At the GGA-PBE level, Co3Ni3Sn4TeS3 (Cm) shows a density of states within about 0.4 eV of the Fermi level of 0.656 states/eV per atom.